Calculations on Br at the F position in CuSrSF (space group P4/nmm) (1-in-8 replacement) with r2SCAN yield a substitutional energy of 4.94 eV.
Calculations on As at the Si position in Co2CaSiGe (space group I4mm) (1-in-5 replacement) with LDA (remark: doubtful: it includes the strain energy of another functional's geometry) yield a substitutional energy of -0.14 eV.
With r2SCAN, we obtain for Ir at the Co position in CoHf2Ge2 (space group Cmmm) (1-in-6 replacement) a substitutional energy of -1.21 eV.
With HSE06, we obtain for O substituting for S in MgCdZn2S4 (space group I-42m) (1 in 20) a substitutional energy of -0.69 eV.
With HSE06, we obtain for O at the P position (next to 4 In) in Ga5In2P3Sb4 (space group Cm) (1-in-9 replacement) (remark: doubtful: it includes the strain energy of another functional's geometry) a substitutional energy of -0.30 eV.
With r²SCAN+D3(BJ), we obtain for F at the O position in Ca4OCl6 (space group P6_3mc) (1-in-4 replacement) a substitutional energy of 2.06 eV.
With PET-MAD-S 1.6 (machine-learned potential), we obtain for Al at the Cu position in Cu2SiTe4 (space group P-42m) (1-in-8 replacement) a substitutional energy of -1.37 eV.
With r2SCAN, we obtain for Co at the Mn position in AlAu5Mn (space group P4/mmm) (1-in-4 replacement) (remark: doubtful: the run may have ended in a false, metastable or unconverged electronic or spin state) a substitutional energy of 1.59 eV.
Calculations on P at the Se position (next to 1 Nb and 2 Ti) in a sheet of TiNb2Se6 (1-in-18 replacement) with HSE06 (remark: doubtful: it includes the strain energy of another functional's geometry) yield a substitutional energy of 1.02 eV.
With r2SCAN, we obtain for Si at the Nb position in anti-NiAs-type NbN (1-in-18 replacement) a substitutional energy of 4.68 eV.
Calculations on Ti at the Ir position in D019 Ir3W (1-in-18 replacement) with r²SCAN+D3(BJ)-ATM yield a substitutional energy of -0.54 eV.
Calculations on Pb at the In position in Bi2In2Se5 (space group P-3m1) (1-in-14 replacement) with r²SCAN+D3(BJ) (remark: doubtful: it includes the strain energy of another functional's geometry) yield a substitutional energy of -0.23 eV.
With SG4, we obtain for vanadium at the Hf position (14-fold site) in NiHf4Ge4 (space group C2/m) (1-in-12 replacement) (remark: doubtful: it includes the strain energy of another functional's geometry) a substitutional energy of 1.51 eV.
With LDA, we obtain for P at the C position (site 2 of 2) in Si4C3Ge (space group Pmm2) (1-in-12 replacement) (remark: doubtful: it includes the strain energy of another functional's geometry) a substitutional energy of 0.47 eV.
Calculations on In substituting for Ga (8-fold site) in Y2Pt4ZnGa3 (space group C222) (1 in 9) with SevenNet-0 (machine-learned potential) yield a substitutional energy of 0.40 eV.
With HSE06, we obtain for Cd at the Au position in Au4Yb (space group C2/m) (1-in-24 replacement) (remark: doubtful: it includes the strain energy of another functional's geometry) a substitutional energy of -0.10 eV.
Calculations on Cd at the Nb position (site 2 of 2) in beta-Pt3Nb (1-in-8 replacement) with PET-OMat-S (machine-learned potential) yield a substitutional energy of 1.76 eV.
With PBEsol, we obtain for Ru substituting for Co (next to 8 Si) in MoCo3Si5 (space group I-4m2) (1 in 12) a substitutional energy of 0.85 eV.
With r2SCAN, we obtain for P at the O position in infinite-layer CuCaO2 (1-in-16 replacement) a substitutional energy of 5.97 eV.
With WC, we obtain for Hf at the Ti position in TiCu2Ag2S4 (space group I-42m) (1-in-4 replacement) (remark: doubtful: it includes the strain energy of another functional's geometry) a substitutional energy of 0.12 eV.
With HSE06, we obtain for Ag at the Cu position in CuBa2O4 (space group I4/mmm) (1-in-5 replacement) (remark: doubtful: the cells may differ in a second way, such as a distortion that only some of them made, so their differences needn't come from the stated change) a substitutional energy of 0.83 eV.
Calculations on Se substituting for Te (site 3 of 3) in Mo2V2S5Te3 (space group Cm) (1 in 6) with PET-MAD-S 1.6 (machine-learned potential) (remark: doubtful: it includes the strain energy of another functional's geometry) yield a substitutional energy of -0.89 eV.
With LDA, we obtain for Sn substituting for Ga (site 3 of 3) in Ga3Al5P4As4 (space group P1) (1 in 6) (remark: doubtful: it includes the strain energy of another functional's geometry) a substitutional energy of 1.42 eV.
With HSE06, we obtain for Ge substituting for Al (site 2 of 3) in FeAl6 (space group Cmcm) (1 in 24) a substitutional energy of 0.70 eV.
Calculations on Sb at the Ge position in Ti3Zr3Ge2Si (space group P31m) (1-in-12 replacement) with HSE06 yield a substitutional energy of -0.02 eV.
With LDA, we obtain for vanadium at the Cr position in C15 Cr2Ti (1-in-16 replacement) (remark: doubtful: it includes the strain energy of another functional's geometry) a substitutional energy of 0.10 eV.
Calculations on O at the N position (next to 3 Cr and 3 Ti) in ZrTi2CrN4 (space group R3m) (1-in-16 replacement) with HSE06 (remark: doubtful: it includes the strain energy of another functional's geometry) yield a substitutional energy of -1.45 eV.
Calculations on C at the Ge position (site 2 of 2) in SnGe2Si5 (space group Pmm2) (1-in-8 replacement) with MACE-MPA-0 (machine-learned potential) yield a substitutional energy of 1.66 eV.
With r2SCAN, we obtain for Bi substituting for Hg in HgZn2Se3 (space group Cc) (1 in 6) (remark: doubtful) a substitutional energy of 1.46 eV.
With r2SCAN, we obtain for Ni at the Rh position in Pt2Rh (space group I4/mmm) (1-in-9 replacement) (remark: doubtful: it includes the strain energy of another functional's geometry) a substitutional energy of -0.48 eV.
With r2SCAN, we obtain for Hg at the Cd position in stannite CdCu2GeSe4 (1-in-5 replacement) a substitutional energy of 0.95 eV.
Calculations on Ti substituting for Pd in Pd2B (space group Pnnm) (1 in 16) with TM (remark: doubtful: it includes the strain energy of another functional's geometry) yield a substitutional energy of 0.31 eV.